Calculated properties

Formula & Symmetry & System & Method & Result \\
\hline
wurtzite GaN & P6₃mc, #186 & scandium at the gallium position (Sc(Ga)), charge 0, atom: Ga with 4 N at 1.94 to 1.97 Å, 5.1 Å from the defect & r2SCAN meta-GGA & Bader charge of Ga (ground state) 1.61 e; change in the Bader charge of Ga (from the perfect crystal) 0.00 e \\
rutile TiO₂ & P4₂/mnm, #136 & hydrogen at an interstitial site paired with gallium at the titanium position (Hᵢ–Ga(Ti)), charge 0, atom: Ga with 6 O at 1.94 to 2.03 Å, part of the defect & r2SCAN meta-GGA & Bader charge of Ga (ground state) 2.03 e \\
HfZrO₄ & Pc, #7 & yttrium at the zirconium position paired with gallium at the hafnium position (Y(Zr)–Ga(Hf)), polar orthorhombic phase, Hf and Zr in alternate (001) planes, charge 0, atom: Ga with 6 O at 1.87 to 2.30 Å, part of the defect & r2SCAN meta-GGA & Bader charge of Ga (ground state) 1.98 e \\